First-principles data

Within r²SCAN, Nb<sub>2</sub>K<sub>2</sub>Si<sub>3</sub>O<sub>12</sub> [P-6, No. 174] is found to have an ε<sub>∞</sub> of 2.80, a frequency of the lowest-lying optical mode of 48 cm⁻¹, a top of the phonon spectrum at Γ with the LO–TO correction applied of 1136 cm⁻¹ and a width of the negative-permittivity region between 770 and 1250 cm⁻¹ of 44 cm⁻¹.

Within r2SCAN+rVV10, PbTl<sub>4</sub>Te<sub>3</sub> [I4/mcm, No. 140] is found to have a formation enthalpy of -0.4 eV atom⁻¹.

Within anisotropic Eliashberg theory in r2SCAN, SrCd2Si2 [I4/mmm] is found to have an anisotropic Eliashberg T<sub>c</sub> (r2SCAN) of 0.3 K.

NbMo2Be [P42/mmc] was studied in r2SCAN+rVV10, where its position of the highest-frequency line in the Nb-93 NQR spectrum equals 23.80 MHz.

Ti<sub>2</sub>HfN<sub>3</sub> [P-3m1, No. 164] was studied in r²SCAN, where its formation enthalpy equals -1.9 eV atom⁻¹.

Within r²SCAN, AgZnF3 [R-3c] is found to have a crystal density of 6.15 g/cm^3, an energy relative to the most stable decomposition products of -5 meV/atom and a crystal binding energy relative to isolated atoms of 3.42 eV atom⁻¹.

Within phonons alone in PBEsol, at 300 K, TaPbS<sub>2</sub> [P6<sub>3</sub>/mmc, No. 194] is found to have an electron λ<sub>mfp</sub>(300 K) of 15.0 nm.

Within a learned potential, harmonic, on a structure that the potential relaxed and DFT didn't, Sn<sub>2</sub>CuTl<sub>3</sub>S<sub>6</sub> [P6<sub>3</sub>, No. 173] is found to have a lowest Γ-point optical phonon frequency from a machine-learned potential (negative if imaginary) of 28 cm⁻¹, an ω<sub>max</sub>(Γ) (MLIP, no LO-TO splitting) of 317 cm⁻¹, a minimum phonon frequency over cell-doubling q-points with a machine-learned interatomic potential (negative values denote imaginary frequencies) of 19 cm⁻¹, a most negative phonon frequency (MLIP, 0 if no imaginary modes) of 0 cm⁻¹, an upper limit of the phonon spectrum predicted by an ML potential of 318 cm⁻¹ and a first moment of the normalised phonon DOS from a machine-learned potential of 156 cm⁻¹.